* orthorhombic magnesium mercury zinc telluride (MgHg2Zn2Te5) in Imm2: GGA-PBEsol atomic volume 31.5 A^3/atom
* Hf4PtS10 in C2/m: r2SCAN+D3(BJ) atomic volume 21.7 A^3/atom
* tetragonal lutetium copper oxide (LuCu2O4) in I41/a: GGA-PBEsol atomic volume 10.4 A^3/atom
* cubic Hf4Zr4Mo3WIr4 in P-43m: HSE atomic volume 17.6 A^3/atom
* Ti4Ta3MoC6 in P1: HSE atomic volume 11.7 A^3/atom
* monoclinic barium yttrium oxide (Ba2Y2O5) in C2/m: GGA-PBEsol atomic volume 16.9 A^3/atom
* Cu4In4TeSe3S4 in P1: B3LYP+SOC atomic volume 25.4 A^3/atom
* trigonal Hf2CN4 in P-3m1: HSE atomic volume 12.3 A^3/atom
* tetragonal Ag4TeSe5 in I4/m: r²SCAN atomic volume 21.9 A^3/atom
* monoclinic Na2LiCa6N3Te3 in C2/m: r²SCAN atomic volume 21.6 A^3/atom
* tetragonal Cs2SnCl4Br2 in I4/mmm: GGA-PBEsol atomic volume 32.3 A^3/atom
* monoclinic Fe-Pt-Ni compound FePtNi4 in P2/m: PET-OMat-S (machine-learned potential) atomic volume 11.8 A^3/atom
* rhombohedral rubidium potassium copper arsenide (Rb2KCu3As2) in R-3m: HSE atomic volume 27.3 A^3/atom
* cubic V-Mn-Fe-Ga compound VMnFeGa in F-43m: r²SCAN (remark: doubtful) atomic volume 13.3 A^3/atom
* orthorhombic Sr-Ag-In-Ga compound SrAg2InGa in Imm2: GGA-PBEsol atomic volume 22.8 A^3/atom
* orthorhombic yttrium scandium gallium oxide (Y5ScGa2O2) in Amm2: MACE-MPA-0 (machine-learned potential) atomic volume 20.5 A^3/atom